Simulation summary

| compound | space group | case | functional | remark | calculated band gap [eV] |
|---|---|---|---|---|---|
| BaCuTeO6 | P-31c | - | r2SCAN meta-GGA | - | 0.00 |
| ZrCr2MnO8 | Cm, No. 8 | - | HSE03 | - | 1.06 |
| Ag3P11 | Cm | -3% biaxial strain in the (001) plane | PBE0 | - | 2.07 |
| Sn2PtSe6 | C2/m, No. 12 | - | MGGAC | - | 1.11 |
| KMg4PAs2 | P4/mmm, No. 123 | under 3 GPa pressure | QSGW | - | 1.79 |
| Yb4SiSe3 | P2/c | - | r2SCAN meta-GGA | - | 0.00 |
| ordered Hf0.25Ti0.75Si0.5Ge0.5 | Pm, No. 6 | +1.5% [001] uniaxial strain, lateral dimensions fixed | DFT (PBEsol) | - | 0.00 |
| ScAl2SiNO | R-3m, No. 166 | - | HSE06 hybrid DFT | - | 0.00 |
| Rh5Sn3 | Cmmm, No. 65 | -3.6% (001) biaxial strain, out-of-plane dimension fixed | HLE17 | - | 0.00 |
| ZrSiS4 | I41/amd, No. 141 | under 2 GPa pressure | DFT-LDA | - | 1.46 |
| NbMoO5 | P4/n, No. 85 | constrained to the VMoO5 lattice | SCAN | doubtful: a missing or small moment may come from starting with too little spin, or none | 0.00 |
| La2Hf2O5Se2 | I4/mmm, No. 139 | - | r2SCAN meta-GGA | - | 2.28 |